Computed values

formula, system, method, remark, result
α-cristobalite SiO2(101) surface with a single-silanol density of 4.9 nm⁻², "reaction O-SiMe3* + Zr(NMe2)4 → O-Zr(NMe2)3* + SiMe3(NMe2) (inhibitor's displacement; following O-H* + SiMe3(NMe2) → O-SiMe3* + HNMe2; the grafted Si is bonded to one O of the surface), 1.63 nm² cell", r2SCAN+rVV10, not checked against measurements; other bonds change too, "reaction energy (from the separated reactants to the separated products) -2.03 eV; reaction energy (from the separated reactants to the adsorbed products, before desorption) -1.38 eV"
glassy Si4O5N2, "reaction Si-O + HCl → Si-Cl + H-O of one molecule with one Si-O bond, at one 1.62 Å bond picked as typical, with the attacked Si bonded to 3 O and 1 N, and the leaving O to 2 Si at an angle of 124° to the bond", r2SCAN on r2SCAN+rVV10 geometries, the same calculation in r2SCAN+rVV10 missed its lab check on reaction energies; a learned potential made the glass; the attacked bond doesn't fully break, "reaction energy (from the free gas and the empty glass, negative if favourable) 1.87 eV"
CH3CHCH(ads) → CH2CHCH(ads) + H(ads) on Al/Cu-terminated η2-CuAl(001) in the b < c < a axis setting, -, rev-vdW-DF2, not checked against measurements, reaction energy (each species adsorbed separately) -0.04 eV
decomposition of the HI adsorbate to H and I adatoms on silicon-terminated Mo5Si3(110), -, r2SCAN+rVV10//rev-vdW-DF2, not checked against measurements, reaction energy (each species adsorbed separately) -2.09 eV
fluorinated α-Al2O3(0001) with 15.3×10¹⁴ F/cm², "ligand transfer F* + TiCl4 → Cl* + TiFCl3, which hands Cl to a top Al atom (originally bonded to 3 O and 3 F; already with 1 Cl in place of as many F), 1.37 nm² cell", HSE06-D3(BJ)//r2SCAN+rVV10, not checked against measurements; a surface atom is also pulled from its site, "reaction energy (from the separated reactants to the adsorbed products, before desorption) 1.50 eV"
Ge(111):H with one H per top Ge, "etch step (*Ge)GeCl3 + Cl(g) → *Ge• + GeCl4(g) (Cl• breaking the last Ge-Ge back bond), 1.25 nm² cell", HSE06-D3(BJ)//r2SCAN+rVV10, not checked against measurements; its electronic state is in doubt; without the halogen atom's spin-orbit coupling, "reaction energy (from the separated reactants to the separated products) -0.50 eV; reaction energy (from the separated reactants to the adsorbed products, before desorption) -0.97 eV"
glassy La2Hf2O7, "reaction Hf-O + H2 → Hf-H + H-O of one molecule with one Hf-O bond, at one 2.15 Å bond picked for a low transition state and for a low product, with the attacked Hf bonded to 6 O, and the leaving O to 2 Hf and 2 La at angles of 90°, 123° and 126° to the bond", r2SCAN on r2SCAN+rVV10 geometries, the same calculation in r2SCAN+rVV10 missed its lab check on reaction energies; a learned potential made the glass; other bonds change too; the search is unsure in glasses with a metal; the energy may include a settling of the glass, "reaction energy (from the free gas and the empty glass, negative if favourable) 0.12 eV"
reaction CH3* → CH2* + H* on Ni-terminated δ-Ni2Si(100) (axes b < a < c) precovered with 7.6 CH3 per nm², 1.05 nm² cell, RPBE//rev-vdW-DF2, "not checked against measurements; the layer rearranges into a higher form than its reference, and a lower one may exist; the search may have missed a lower arrangement of the layer", reaction energy (each species adsorbed separately) 0.36 eV